First-principles data

Compound	Space group	System	Theory	Remark	Result
Ba5Bi2O2 (20-1)	C2/m	-	r²SCAN+rVV10	-	E_vac − E_VBM 2.3 eV
Cu2Ga2Te3Se	C2	-	DFT-r2SCAN	-	magnetic moment per atom 0.0 μB per atom
CaHgSe2	Pmn2_1	-	r²SCAN+rVV10	-	calculated Eg 1.1 eV
cubic antiperovskite Ca3AsN	-	-	DFT-r2SCAN	-	density ρ 3.26 g/cm^3; decomposition energy (negative if stable) 6 meV/atom; crystal binding energy relative to isolated atoms 4.07 eV atom⁻¹
CuNi3O6	P1	double counting: following, bands: pbesol, kelvin: 600	PBEsol+DMFT at 600 K	-	DMFT magnetic-ion character of the band-edge states (lesser of the two edge values, 0 if there is no gap or a broad band defines it) 0.00 %
CuAu-I ordered InGaAs2	P-4m2	-	AFQMC on cohesion (with the RPA's size correction)	-	atomisation energy per atom calculated with AFQMC 3.20 eV atom⁻¹; ratio of the correlation contribution to the total cohesive energy 49.6 %
Fe4Ni (231)	I4/m	-	DFT-r2SCAN	-	surface energy σ 2.6 J/m2
AlGeSe3	P-31m	-	DFT-HSE06	-	calculated Eg 1.9 eV
KNaLaNbO5	P4/nmm	-	DFT-r2SCAN	-	shear modulus G 38 GPa; tensile modulus 98 GPa
Mn3FeAl4 (211)	I4/mmm	-	DFT-r2SCAN	-	surface energy σ 1.9 J/m2
Hg3TeSe2	Cc	-	r²SCAN+rVV10	-	magnetic moment per atom 0.0 μB per atom
LiMoN2	R3m	(10-14) surface	DFT-r2SCAN	-	surface energy σ 1.1 J/m2
Fe7Co2 (10-16)	P-3m1	-	DFT-r2SCAN	-	surface energy σ 2.8 J/m2
Hf3Al4C6	R-3m	-	DFT-r2SCAN	-	E_f -0.6 eV atom⁻¹
SrAg10Al2	P4/nmm	-	DFT-r2SCAN	-	E_f -0.1 eV atom⁻¹
NdNiC	P4_2/mmc	-	DFT-r2SCAN	4f moments left out	magnetic moment per atom 0.0 μB per atom